NiTa₂F₁₂ (P1̄), 2D sheet, 1 layer
functional: DFT-r2SCAN
remark: doubtful: it includes the strain energy of another functional's geometry
formation energy per atom: -3.25 eV per atom

(112̄0)-oriented Ni₃InBi surface (P6̄m2), 4.3 Å film
functional: DFT-PBEsol
theoretical VBM–CBM gap: 0.00 eV

RbLiH₂Cl₄ (I222)
functional: TASK
remark: doubtful
effective mass of electrons: 2.53 m0

YHBrI (P6̄m2), Hf substituting for Y (Hf_{Y}) (site 2 of 2), 1 in 8
functional: PBE0-1/3
remark: doubtful
total spin magnetic moment of the cell: 0.500 Bohr magnetons
largest atomic spin magnetic moment: 0.212 Bohr magnetons

distrontium stannate (Sr₂SnO₄) (P4₂/ncm), vanadium substituting for Sn, 1 in 4
functional: BLYP
total spin magnetic moment of the cell: 1 Bohr magnetons
largest atomic spin magnetic moment: 0.897 Bohr magnetons

rhombohedral BFO (R3c)
functional: DFT-PBEsol
largest atomic spin magnetic moment: 3.610 Bohr magnetons
experimental value: ordered moment 3.7 μB (perovskite, for Fe, neutron diffraction)

TiCu4 (I4/m)
functional: r2SCAN+SOC
DOS near E_F (about ±0.4 eV): 0.534 states/eV per atom

ZnAl (P4/nmm), neutral Al antisite on the Zn site (Al_{Zn}), 32-atom cell, Al-rich
functional: r2SCAN+rVV10
defect formation energy: 0.09 eV

Nb₂Rh₂AsP (P2₁/m)
functional: DFT-PBEsol
average volume per atom: 14.5 Å3/atom

Li₂MnF₅ (C2/c)
functional: PBEsol+DMFT
largest long-lived d-shell local moment in the paramagnetic state: 3.922 Bohr magnetons
largest instantaneous d-shell magnetic moment: 3.971 Bohr magnetons

SrCa₃Mg₄ (P4/mmm), neutral Sr antisite on the Mg site (Sr_{Mg}), 32-atom cell, from the pure elements
functional: PET-MAD-S 1.6 (machine-learned potential)
defect formation energy: 0.74 eV

(112̄0)-oriented CrTi₂MoN₄ surface (P3m1), 5.6 Å film
functional: HISS
magnetization M: 0.25 μB/atom

Rb₂KRhCl₆ (P3̄m1), neutral Cl monovacancy (V_{Cl}), 30-atom cell
functional: DFT-r2SCAN
total spin magnetic moment of the cell: 1 Bohr magnetons
largest atomic spin magnetic moment: 0.719 Bohr magnetons

(110)-oriented MgInSnBi surface (P4mm), 9.7 Å film
functional: DFT (LDA)
remark: doubtful: the cells may differ in a second way, such as a distortion that only some of them made, so their differences needn't come from the stated change
workfunction: 4.35 eV

(100)-oriented BaMgO₂ surface (P4/nmm), 5.9 Å film
functional: DFT-PBEsol
surface energy σ: 0.99 J m⁻²

PdNi₅ (P6̄m2)
functional: EAM (force field)
frequency of the lowest Γ-point optical mode (negative values denote imaginary frequencies): 53.14 1/cm

(010)-oriented BeZnTe₂ surface (Pna2₁), 16.5 Å film
functional: DFT-PBEsol
valence band maximum below the vacuum level: 5.19 eV

Hf₂ZrS₄Se₂ (C2), 2D sheet, 3 layers
functional: HSE06+D3
valence band maximum below the vacuum level: 6.66 eV

CuCd₂GaS₄ (Cm), neutral Cd antisite on the Ga site (Cd_{Ga}), 32-atom cell, from the pure elements
functional: r2SCAN+D4
defect formation energy: 0.38 eV

(101̄0)-oriented ScNb₂B₆ surface (P6/mmm), 4.6 Å film
functional: DFT (LDA)
workfunction: 4.82 eV

In3TeF7 (Cm)
functional: rev-vdW-DF2
average volume per atom: 22.7 Å3/atom

HfFeGe (I4/mmm)
functional: r2SCAN+rVV10
remark: doubtful: it includes the strain energy of another functional's geometry
formation energy per atom: -0.56 eV per atom

NbRuNiAl (I-4m2), neutral Ru-on-Nb antisite, 32-atom cell, from the pure elements
functional: DFT-HSE06
remark: doubtful: it includes the strain energy of another functional's geometry
defect formation energy: 1.30 eV

4Ha-tantalum(IV) selenide, 2D sheet, 2 layers
functional: r2SCAN+D3(BJ)
energy of cleavage: 0.47 J m⁻²

ZrWTa2C4 (P-1)
functional: DFT-PBEsol
remark: doubtful: it relaxed to a cell whose proportions differ from the given one's by over 8%
average volume per atom: 11.1 Å3/atom

ScCuZrSe₄ (Imma), Y substituting for Sc (Y_{Sc}), 1 in 4
functional: r2SCAN+D3(BJ)-ATM
theoretical energy gap between occupied and unoccupied states: 0.000 eV

C40 CrSi2 (P6222), Pd substituting for Si, 1 in 18
functional: r2SCAN+rVV10
remark: doubtful: it includes the strain energy of another functional's geometry
energy of substitution: 1.61 eV

(010)-oriented SrPt₂InSb surface (P2₁/m), 6.8 Å film
functional: DFT-r2SCAN
surface energy σ: 0.89 J m⁻²

Ga3Al4As7 (Cm), neutral As vacancy (site 6 of 7), 28-atom cell
functional: DFT-PBEsol
theoretical energy gap between occupied and unoccupied states: 0.000 eV

(110)-oriented Ti₂Mo₂Rh surface (I4/mmm), 8.8 Å film
functional: DFT-r2SCAN
workfunction: 4.41 eV

Ga5AlP3As3 (P3m1), Zn substituting for Ga (site 1 of 5), 1 in 15
functional: DFT-r2SCAN
lattice constant a: 3.925 Å
unit-cell parameter c: 19.30 Å
⟨d_NN⟩ (dopant site, 4-fold coordination): 2.415 Å
atomic volume change ΔΩ/Ω_0: -0.252 %

Ti3Se4 (P63/m), Ag substituting for Ti, 1 in 12
functional: PET-OMat-S (machine-learned potential)
energy of substitution: 2.81 eV